Calculated properties

r²SCAN+rVV10 predicts that the gold–fluorine anti-site defect pair in monoclinic Au3F8 (space group P21/c) (charge: 0) has an energy cost of swapping two nearby atoms of 2.68 eV.